A15 Zr$_{3}$Au (Pm-3n, cubic), point defect Cu$_{Au}$, substitution level 1/8 | DFT-PBEsol | energy of substitution: 1.59 eV